Calculated properties

Crystal & System & Theory & Remark & Result \\
\hline
otherwise clean germanium(001)-2×1 with one boron atom bonded to the first atom as its dimer partner & reaction H* + H* → H2(g) (recombinative desorption) at neighbouring atoms of two dimers in one row (Ge-H and Ge-H), slab model with a 2.56 nm² lateral cell & rev-vdW-DF2//r2SCAN+rVV10 & not checked against measurements & reaction energy (to the separated products) 0.66 eV; reaction energy (to the adsorbed products, before desorption) 0.63 eV; desorption energy of the gaseous product 0.03 eV \\
the reaction Al(CH3)* + H* → Al* + CH4* on Ru(0001) & - & optB88-vdW//rev-vdW-DF2 & this method puts whole depositions too far uphill & reaction energy (each species adsorbed separately) 0.64 eV \\
7 at.% F-doped silica glass (SiOF) modeled as Si$_{36}$F$_{8}$O$_{68}$ & reaction Si-F + H2O → Si-OH + HF of one molecule with one Si-F bond, single site chosen for low TS energy, bond length: 1.58 Å, attacked Si coordination: 1 F + 3 O, leaving F coordination: 1 Si & PBE0-D3(BJ) on r2SCAN+rVV10 geometries & the same calculation in r2SCAN+rVV10 missed its lab check on reaction energies; the glass is a bond-switching model & reaction energy (from the free gas and the empty glass, with the by-product removed to the gas, negative if favourable) 0.24 eV \\
reaction IrO(cod)* → Ir(cod)* + O* on Ir(211) & cod: 1,5-cyclooctadiene & rev-vdW-DF2 & this method puts whole depositions too far uphill & reaction energy (each species adsorbed separately) -0.70 eV \\
OH-covered Cu$_{2}$O(100) (5.6 bridging OH per nm²), a model for native Cu oxide & reaction [C4H9S]* + HfCl4 → Cl* + [C4H9S]HfCl3 at a full inhibitor layer of butanethiol (bound by BuSH + OH* → C4H9S* + H2O; 5.6 per nm²), less one molecule per cell,, 1.43 nm² of surface per supercell & r2SCAN+rVV10 & not checked against measurements & reaction energy (from the separated reactants to the separated products) 1.28 eV \\
dissociation of adsorbed O$_{2}$ into 2 adsorbed O atoms on Rh(111) at an O precoverage of 9.9 nm⁻² & slab area 1.01 × 10⁻¹⁴ cm² per cell & rev-vdW-DF2 & not checked against measurements; the layer rearranges into a higher form than its reference, and a lower one may exist; the search may have missed a lower arrangement of the layer & reaction energy (each species adsorbed separately) -1.20 eV \\
amorphous HfO$_{2}$ film surface with an areal OH density of 6.7/nm² & reaction O-H* + Hf(MeCp)2Me(OMe) → O-Hf(MeCp)2Me* + MeOH (Hf(MeCp)2Me(OMe) = methoxo(methyl)bis(methylcyclopentadienyl)hafnium) at a full inhibitor layer of butylphosphonic acid (bound by BuPO3H2 + OH* → PC4H10O3* + H2O; 3.3 per nm²), 1.19 nm² of surface per supercell & rev-vdW-DF2//r2SCAN+rVV10 & not checked against measurements; a spectator ligand has slipped on or left its metal; one patch of a glass that a learned potential made & reaction energy (from the separated reactants to the adsorbed products) 2.53 eV; reaction energy (from the separated reactants to the separated products) 2.08 eV \\
CHCHO* dissociation to C$_{2}$H$_{2}$* + O* at the (111) surface of copper & - & rev-vdW-DF2 & not checked against measurements & reaction energy (each species adsorbed separately) 0.56 eV \\